DFT results

trigonal Hf2 S5 Ta1 Te1 in P3m1 / rVV10 / elastic constant C33 46.24 GPa / elastic constant C44 11.28 GPa / ν_VRH 0.252
tetragonal Mo5 Ta1 Ti2 in P4/mmm / OFR2 (remark: doubtful: it includes the strain energy of another functional's geometry) / formation energy per atom -0.10 eV per atom
rhombohedral ordered Al2Si1.5Ge0.5O7 in R-3m / MACE-MPA-0 (machine-learned potential) / lowest zone-center optical phonon frequency (negative if imaginary) 20.30 1/cm
trigonal ordered Ga0.875Al0.125S in P3m1 / optB88-vdW (remark: doubtful: it includes the strain energy of another functional's geometry) / formation energy per atom -0.81 eV per atom